Q: What does r2SCAN+rVV10 give for SiS2-type BeCl2?
A: The net magnetization is 0.0 μ_B/atom.

Q: What does r2SCAN+rVV10 give for RbCl4 [I41/amd]?
A: The net magnetization is 0.0 μ_B/atom.